We ran GGA-PBEsol on As substituting for N (site 2 of 2) in orthorhombic MgGeN2 [Pna21] (1 in 16) and found that its substitution energy is 2.7 eV.
When Sn_Al in YScPt4Al2 [P-6m2] (substituted fraction x = 1/8) is calculated with SCAN+rVV10 (remark: doubtful: it includes the strain energy of another functional's geometry), the substitution energy is 1.2 eV.
We ran GGA-PBEsol on Zn_In (6-fold site) in In3Bi3S8 [R-3m] (substituted fraction x = 1/6) and found that its substitution energy is -0.1 eV.
When MoWVReTe8 [Cm] is calculated with HSE06 hybrid DFT (remark: doubtful: it includes the strain energy of another functional's geometry), the energy of mixing from Mo2VReTe8 and W2VReTe8 in the Imm2 structure is -0.647 meV/atom.
We ran HSE06 hybrid DFT on neutral V_Mg (next to 1 S and 3 Se) in MgCdSSe [Cm] (36-atom simulation cell) and found that its calculated widest gap near the Fermi level is 1.994 eV, its calculated gap between filled and empty levels is 0.154 eV, its net spin moment of the cell is 2 μB and its largest spin moment on one atom is 0.387 μB.
When Ag substituting for In (11-fold site) in BaAu4In6 [P-6m2] (1 in 18) is calculated with r2SCAN meta-GGA, the density of states within about 0.4 eV of the Fermi level is 0.343 states/eV per atom.
When Zn_Fe in SrFe2P4 [I4/mmm] (substituted fraction x = 1/8) is calculated with GGA-PBEsol, the density of states within about 0.4 eV of the Fermi level is 0.567 states/eV per atom, the spin polarisation near the Fermi level is -0.93 %, the net spin moment of the cell is 0.412 μB and the largest spin moment on one atom is 0.115 μB.
We ran DFT-LDA on ZrAsS [Immm] (remark: doubtful: it includes the strain energy of another functional's geometry) and found that its formation energy is -1.4 eV per atom.